DFT results

a single Zn adatom at an A step (with a square microfacet) of Hf(0001); PBEsol (remark: the same calculation in r2SCAN+rVV10 missed its lab check on metal adatoms); adatom binding energy at the foot of the step, relative to the free atom (negative if bound): -2.252 eV
lone Bi adatom on stepped Zn(0001) at the B step (triangular microfacet); r2SCAN+rVV10 (remark: this method missed its lab check on metal adatoms; the adatom is metastable, as it's lower once it enters or rearranges the surface); adatom binding energy at the foot of the step, relative to the free atom (negative if bound): -2.760 eV